compound	theory	result
Ru (10-11) GB with V_Ru (tight site, 2× cell)	r2SCAN (relaxing)	E_seg per defect -0.794 eV; GB energy 1.84 J/m²; GB excess volume 0.361 Å; specific resistance 0.5882 fΩ m²
a Σ27(115) grain boundary in Rh with P in hole 1	PET-MAD (a learned potential)	E_seg per defect -1.86 eV; GB energy -0.33 J/m²; GB excess volume 0.692 Å
a Σ3(111) grain boundary in Cu with its roomy atom taken out and its tight atom taken out, in a 4-fold cell	PET-MAD (a learned potential)	E_seg per defect -0.107 eV; GB excess volume 0.800 Å
a Σ5(210) grain boundary in Mo with C in hole 1	PET-MAD (a learned potential)	E_seg per defect -2.17 eV; GB energy 0.384 J/m²; GB excess volume 0.324 Å
a (10-13) grain boundary in Ru with O in hole 1 and its roomy atom taken out and O for its tight atom	PET-MAD (a learned potential)	E_seg per defect -1.27 eV; GB energy -0.495 J/m²; GB excess volume 2.07 Å
a (10-15) grain boundary in Ru with C in hole 1 and C in hole 2 and O for its roomy atom	PET-MAD (a learned potential)	E_seg per defect -0.976 eV; GB energy 0.266 J/m²; GB excess volume 0.789 Å
C-substituted (21-30) grain boundary of Ru (small-volume site)	PET-MAD (a learned potential)	E_seg per defect -0.345 eV; GB excess volume 0.306 Å
(10-11) GB in ruthenium decorated with S in void 2 and missing its loosely packed Ru atom, in a supercell 2 times the size of the base cell	PET-MAD (a learned potential)	E_seg per defect -1.05 eV; GB energy 0.497 J/m²; GB excess volume 0.668 Å
Mo Σ3(111) GB + V_Mo (tight site, 2× cell)	PET-MAD (a learned potential)	E_seg per defect -1.40 eV; GB energy 2.38 J/m²; GB excess volume 0.228 Å
Σ3(111) GB in Cu with a vacancy at the large-volume site and S substituting for Cu at the small-volume site, in a 4× supercell	PET-MAD (a learned potential)	E_seg per defect -0.0975 eV; GB excess volume 1.02 Å
a Σ5(210) grain boundary in Rh with B in hole 1 and P for its roomy atom	r2SCAN	E_seg per defect -1.27 eV; GB excess volume 1.41 Å; specific resistance 0.7448 fΩ m²
Σ9(114) grain boundary in Ir with its roomy atom taken out and its tight atom taken out, in a 2-fold cell	PET-MAD (a learned potential)	E_seg per defect -0.342 eV; GB energy 2.14 J/m²; GB excess volume 0.561 Å
Σ9(221) grain boundary in Cu with C in hole 1 and S for its roomy atom and its tight atom taken out	r2SCAN (relaxing)	E_seg per defect -0.576 eV; GB energy 0.409 J/m²; GB excess volume 1.40 Å; specific resistance 0.952 fΩ m²
a Σ3(112) grain boundary in Mo with C in hole 1 and S in hole 3, in a 2-fold cell	PET-MAD (a learned potential)	E_seg per defect -0.338 eV; GB energy 0.14 J/m²; GB excess volume 0.804 Å
Σ27(552) grain boundary in Mo with S for its roomy atom and its tight atom taken out	PET-MAD (a learned potential)	E_seg per defect -1.50 eV; GB excess volume 0.883 Å
Σ = 9 (221) grain boundary in Cu with solute O in interstitial void 1	PET-MAD (a learned potential, grain ang: 18, relaxed ang: 13)	E_seg per defect -0.842 eV; GB excess volume 0.438 Å